Computed values

Formula, Space group, System, measured, Method, Remark, Result
Rh-Pt-Pd compound RhPt₅Pd₄, "P4/mmm, #123", "(101) slab, d_slab = 10.9 Å", -, r²SCAN, -, mean nearest-neighbour distance 2.674 angstrom; film thickness t from the outermost nuclear positions 10.18 angstrom; closest atom–atom distance 2.569 angstrom
Ti-Pd compound Ti₃Pd₅, "P4/mmm, #123", "In_Ti (next to 9 Pd and 5 Ti), with 16.7% indium", -, WC, -, density of states N(E) averaged over approximately EF ± 0.4 eV 0.675 states/eV per atom
Ca-In-Sn-Bi compound CaIn₂SnBi₂, "Pmc2₁, #26", -, -, HSE06, doubtful: it includes the strain energy of another functional's geometry, formation energy per atom -0.2 eV/atom
NbS, P3m1, "Ag substituting for Nb, 1 in 18", -, HSEsol, -, density of states N(E) averaged over approximately EF ± 0.4 eV 0.439 states/eV per atom
Ca-In-Bi compound Ca₂In₂Bi₃, -, "film, in (001) orientation,, approximately 10 Å in thickness, {0001}-oriented in the parent hexagonal frame, thallium in place of the outermost indium", -, HSE06, -, theoretical Eg 0.0 eV
Ca10PbSb5, Amm2, middle pair, -, PBEsol, -, pairwise interaction energy ΔE_int (positive = repulsive) -0.002 eV
Ca₄In₂O (calcium indium oxide), "I4₁/amd, #141", "Mg_Ca (13-fold site), 1 of 16 replaced", -, r²SCAN, -, a 4.913 angstrom; unit-cell edge length c 27.27 angstrom; average nearest-neighbor distance at the doped site 2.122 angstrom; volumetric strain based on volume per atom -1.536 %
rock-salt SnTe, "Fm3̄m, #225", "substitutional vanadium on the Sn site, 1 of 16 replaced", -, vdW-DF2, -, total spin moment per cell 3.001 μB; maximum local spin moment 2.493 μB
(110)-oriented ordered Cd₀.₇₅Hg₀.₂₅S surface, "Pmn2₁, #31", d_slab = 10.8 Å, -, HSEsol, -, VBM depth below vacuum 6.5 eV
Sc-Ru-Rh compound Sc₅Ru₄Rh, "P4/mmm, #123", -, -, r²SCAN, -, volume per atom 16 Å³ per atom
Ti-Rh-Pt compound Ti₃Rh₂Pt₂, "C2/m, #12", "Fe_Pt, 1 of 8 replaced", -, PBEsol, -, density of states N(E) averaged over approximately EF ± 0.4 eV 0.795 states/eV per atom
ZrPd9Sb2, P4/mmm, "neutral Pd vacancy (site 3 of 4), 24-atom cell, from the pure elements", -, r²SCAN, -, formation energy 1.1 eV
ZrVO4F, C2/m, "neutral F vacancy, 28-atom cell, from the pure elements", -, r²SCAN, -, formation energy 4.2 eV
La₅NiTe₂ (lanthanum nickel telluride), "Pbam, #55", "(010) slab, d_slab = 12.5 Å", -, LDA, doubtful: it includes the strain energy of another functional's geometry, specific surface energy 0.8 J/m2
K₃YCl₆ (potassium yttrium chloride), "R3̄, #148", "I_Cl, 1 of 18 replaced", -, PBEsol, -, substitution energy E_sub 0.9 eV
rock-salt SnSe, "Fm3̄m, #225", "Fe_Sn, 1 of 16 replaced", -, PBEsol, -, substitution energy E_sub 1.8 eV
ordered W₀.₅Mo₀.₅STe, "P2/m, #10", "free-standing 2D crystal, 1L nanosheet", -, optB88-vdW, doubtful: it includes the strain energy of another functional's geometry, formation energy per atom -0.4 eV/atom
Hf₅N₄ (hafnium nitride), "I4/m, #87", "(101) slab, d_slab = 11.5 Å", -, r2SCAN+SOC, doubtful: it includes the strain energy of another functional's geometry, specific surface energy 2.4 J/m2
Sc5Pt4Sn, P4/mmm, -, -, r2SCAN+rVV10+SOC, -, density of states N(E) averaged over approximately EF ± 0.2 eV 0.537 states/eV per atom
Ti-Mo-Ni compound Ti₄MoNi, "P4/mmm, #123", "Va_Ni⁰, vs. pure elements, 24 atoms/cell", -, PBEsol, -, formation energy 2.1 eV
In2GaAlN4, I-4, "Cd substituting for In (site 1 of 2), 12.5% Cd", -, PBEsol, "doubtful: the moment doesn't fit the electron count, so bands are partly filled on this k-mesh", total spin moment per cell 0.789 μB; maximum local spin moment 0.111 μB
Pd-In compound PdIn₂, "C2/m, #12", -, -, TM, -, density of states N(E) averaged over approximately EF ± 0.4 eV 0.378 states/eV per atom
(112̄0)-oriented ordered MgSe₀.₅Te₀.₅ surface, "R3m, #160", d_slab = 6.6 Å, -, PBEsol, -, theoretical Eg^dir 2.399 eV
Co-Au-Sn compound Co₃AuSn₂, -, "film, in (101̄0) orientation,, approximately 11 Å thick, indexed in the unit cell of the ordered structure", -, PBEsol, -, a 4.306 angstrom; b-axis lattice constant 5.344 angstrom; mean nearest-neighbour distance 2.554 angstrom; distance between the outermost atomic planes 10.11 angstrom
K₃Au₃As₂ (potassium gold arsenide), "R3̄m, #166", -, -, LAK, doubtful, CBM effective mass 0.38 m_e
Pd5Au2Cu, Pbam, "neutral Pd-on-Cu antisite, 32-atom cell, from the pure elements", -, r²SCAN, -, formation energy 0.2 eV
CaMg5Cu2, Immm, "(100) surface, 10.2 Å film", -, HSE12s, doubtful: it includes the strain energy of another functional's geometry, specific surface energy 0.8 J/m2
ordered YAgSe₀.₂₅S₀.₇₅Te, "Pm, #6", -, -, HSE06, -, density 5.852 g cm⁻³; mean nearest-neighbour distance 2.786 angstrom; a 7.890 angstrom; b-axis lattice constant 4.544 angstrom; unit-cell edge length c 11.95 angstrom; conventional unit cell angle β 102.8 °
Ir-Ni compound Ir₂Ni, -, "film, in (001) orientation,, slab thickness ca. 12 Å, Miller indices {110} in the underlying cubic lattice, Pd substitution at the outermost Ir positions", -, r²SCAN, -, vacuum work function 4.1 eV
Pt-Au-Ag compound PtAuAg₂, "Pmm2, #25", -, -, EAM (force field), -, min. optical phonon freq. at Γ (imag. as negative) 67.90 cm^-1
Cu3Au-type MnPt₃, -, -, ordered moment 3.6 μB (for Mn), r²SCAN, -, density of states N(E) averaged over approximately EF ± 0.4 eV 0.686 states/eV per atom; spin polarization ratio near the Fermi energy 17.20 %; maximum local spin moment 4.132 μB
LiMnF₄ (lithium manganese fluoride), "P2₁/c, #14", "(010) slab, d_slab = 7.0 Å", -, r2SCAN+rVV10, -, CBM depth below vacuum 5.8 eV